DFT results

| Crystal | Space group | System | Theory | Remark | Specific surface energy [J/m2] |
|---|---|---|---|---|---|
| MnFe5Ni4 (110) | P4mm, no. 99 | film thickness 5.2 Å | SevenNet-l3i5 (machine-learned potential) | - | 2.0 |
| Cd3Hg2S3Se2 (100) | C2, no. 5 | film thickness 9.4 Å | r²SCAN | - | 0.5 |
| Ti3Nb2C2N3 (001) | I4/mmm, no. 139 | film thickness 10.8 Å | HSE | doubtful: it includes the strain energy of another functional's geometry | 2.0 |
| SnSe (110) | I4/m, no. 87 | film thickness 12.1 Å | mBEEF | doubtful: it includes the strain energy of another functional's geometry | 0.1 |
| Hf2Ni2Sn (101) | P4_2/mnm, no. 136 | film thickness 9.7 Å | MACE-MPA-0 (machine-learned potential) | - | 1.5 |
| RhGeTe (100) | Pbca, no. 61 | film thickness 9.5 Å | r²SCAN | - | 1.1 |
| Ta3TiC2Sn2 | P3m1 | (11-20) surface, 4.8 Å film | GGA-PBEsol | - | 2.3 |
| Tl2ZrF6 (10-10) | P-3m1, no. 164 | film thickness 21.0 Å | PET-OMAD-S (machine-learned potential) | - | 0.1 |
| Ta2MoN3 (10-11) | P-62m, no. 189 | film thickness 9.7 Å | GGA-PBEsol | - | 2.2 |
| alpha-La2WO6 (100) | - | film thickness 11.0 Å | HSE | - | 0.9 |
| Co3Cu (11-20) | R-3m, no. 166 | film thickness 4.9 Å | MEAM (force field) | - | 1.9 |
| Cd4ZnS5 (11-20) | R3m, no. 160 | film thickness 4.0 Å | GGA-PBEsol | - | 0.3 |
| SrSnS2 | P21/m | (100) surface, 8.4 Å film | HSE | - | 0.4 |
| Nb4AuSiC2 | P-6m2 | (11-20) surface, 6.3 Å film | HSEsol | doubtful: it includes the strain energy of another functional's geometry | 2.7 |
| ScNiAl (10-10) | P-62m, no. 189 | film thickness 17.7 Å | OFR2 | doubtful: it includes the strain energy of another functional's geometry | 1.9 |
| Zr6PdSe2 (10-10) | P-62m, no. 189 | film thickness 6.4 Å | r²SCAN | - | 1.3 |
| NbVSb4 | Cm | (010) surface, 5.4 Å film | GGA-PBEsol | - | 1.3 |
| HfTiNiSi3 (010) | Amm2, no. 38 | film thickness 3.7 Å | r²SCAN | doubtful: it includes the strain energy of another functional's geometry | 1.6 |
| ScIrGa2 (001) | P2_1/m, no. 11 | film thickness 4.8 Å | GGA-PBEsol | - | 1.4 |
| Sn5Te6 | C2/m | (110) surface, 18.6 Å film | r2SCAN+D3(BJ)-ATM | - | 0.3 |
| RuNi2Cu (110) | P4/mmm, no. 123 | film thickness 7.3 Å | r²SCAN | - | 2.5 |
| RuIr | Pmma | (001) surface, 14.1 Å film | r2SCAN+rVV10 | doubtful: it includes the strain energy of another functional's geometry | 3.3 |
| Sb5Se8 (001) | F-43m, no. 216 | film thickness 5.8 Å | TM | doubtful: it includes the strain energy of another functional's geometry | 0.2 |
| CuZrF6 | C2/m | (001) surface, 12.4 Å film | GGA-PBEsol | - | 0.2 |
| Rb2NaCrF6 (110) | Fm-3m, no. 225 | film thickness 8.9 Å | HSE | - | 0.5 |
| NaHgPS4 (100) | I-4, no. 82 | film thickness 15.9 Å | GGA-PBEsol | doubtful: the cells may differ in a second way, such as a distortion that only some of them made, so their differences needn't come from the stated change | 0.1 |
| La3IrNi2Zn3 | P-62m | (10-10) surface, 12.3 Å film | HSE | doubtful: it includes the strain energy of another functional's geometry | 1.1 |
| La2Pd6Zn (10-10) | P-3m1, no. 164 | film thickness 9.9 Å | r²SCAN | - | 1.4 |
| ScZrTi2P2 (100) | I4mm, no. 107 | film thickness 7.3 Å | GGA-PBEsol | - | 2.1 |
| Sr2CoReO6 (010) | P2_1/c, no. 14 | film thickness 8.3 Å | r²SCAN | not the ground state; doubtful | 1.3 |
| Ti2Ru3Ni2Al3 (110) | P4mm, no. 99 | film thickness 8.5 Å | HSE | doubtful: it includes the strain energy of another functional's geometry | 2.4 |
| YIrPtSi2 (100) | P4/nmm, no. 129 | film thickness 6.1 Å | optB88-vdW | doubtful: it includes the strain energy of another functional's geometry | 1.9 |